First-principles data

PBEsol predicts that the band of the Si-H stretch of SiH bonded to Ge and two Si (one mode per cell) at the reacting site after the step SiH3CH3(g) → SiH2CH3* + H* (at the two atoms of one dimer (bare Si and bare Ge)) on pristine Si(001)(2×1) (2.4 nm² cell) (remark: the product may have lower forms) has a mean bond distance of the stretching bonds of 1.508 Å.
r²SCAN+rVV10 gives the band of the antisymmetric C-H stretch of CH3 bonded to C (4 modes per cell) at the reacting site after the step O-H* + O-Hf(NEtMe)3* → (O)2Hf(NEtMe)2* + HNEtMe (earlier: Hf(NEtMe)4 binds at O-H and loses NEtMe as HNEtMe) on amorphous SiO2 with 4.1 OH per nm² (1.5 nm² cell) (remark: one small patch, and a learned potential made the glass; the product may have lower forms) a mean bond distance of the stretching bonds of 1.093 Å and a Cartesian IFC between the bonded atoms in the bond direction of 29.9 eV/Å².